r2SCAN+rVV10 with HSE06 band edges predicts that a hexagonal CdSe(10-10)/SiC(100) [F-43m] junction, fit 2 has a valence band discontinuity ΔE_v (positive if higher in the film) of 0.252 eV and a conduction band discontinuity ΔE_c (positive if higher in the film) of -0.514 eV.

r2SCAN+rVV10 predicts that Ba3P2 (Pnma) (nonmagnetic calculation) has a ΔH_f of -1.24 eV/atom. Measurements on Ba3P2 (phase not stated) find a formation enthalpy of -118 kcal/mol (298 K).

r2SCAN+rVV10 gives a film of tetragonal CdZnTe2(112) [zincblende (110)] on rhombohedral BaSnF6(01-12) a work of separation of 0.289 J/m², a shortest interatomic distance across the interface of 2.11 Å and an interface dipole potential step ΔV of -0.178 eV.

a dielectric-dependent hybrid + spin-orbit coupling predicts that the junction between LaScO3 and YScO3, (001) orientation, at the in-plane lattice constant of KTaO3 (remark: this method failed a lab check: barrier for electrons) has a conduction band discontinuity ΔE_c (positive if higher in the second layer) of 0.354 eV.